| compound | symmetry | system | functional | result |
|---|---|---|---|---|
| ZnHgS₂ | Pmn2₁, orthorhombic | - | PBEsol | lowest Γ-point phonon frequency excluding acoustic modes (imaginary reported as negative) 14.78 cm-1 |
| MgCd2SeTe2 | Cm | at 8 GPa | r²SCAN | a-axis length 14.27 Å; b 4.333 Å; length of lattice vector c 6.036 Å; mass per unit volume 5.723 g/cm3; average nearest-neighbor distance 2.554 Å; min. Mg–1NN distance 2.444 Å |
| SrZnIn₂Sn | I4mm, tetragonal | - | OFR2 | electronic DOS in a window of about ±0.2 eV centered on the Fermi energy 0.260 states/eV per atom |
| ZrNb₄VN₆ | R3, rhombohedral | - | vdW-DF2 | ΔHf -1.14 eV/atom |
| AuAg2Sn2Sb | R-3m | - | r²SCAN | mass per unit volume 8.990 g/cm3; average nearest-neighbor distance 2.760 Å; a-axis length 5.428 Å; length of lattice vector c 16.76 Å; mean distance between the silver site and the 8 closest atoms 3.060 Å |
| AlGaP₂ | P4̄m2, tetragonal | superlattice with a 4 + 4 repeat | PET-OMat-S+D3(BJ) (machine-learned potential) | lattice thermal conductivity at 300 K, averaged over x, y and z 42.12 W/m·K; lattice contribution to the thermal conductivity normal to the c axis at 300 K 48.48 W/m·K; lattice contribution to the c-axis thermal conductivity at 300 K 29.41 W/m·K; lattice thermal conductivity (κxx + κyy + κzz)/3 at 300 K with one isotope per element 43.57 W/m·K |
| PtRh5 | P-62m | - | r²SCAN | mass per unit volume 13.99 g/cm3; average nearest-neighbor distance 2.701 Å; a-axis length 4.697 Å; length of lattice vector c 4.408 Å; mean distance between the rhodium site and the 12 closest atoms 2.707 Å |
| Ag₂CdSiS₃Te | Cm, monoclinic | - | PBEsol | bulk modulus B0 55 GPa |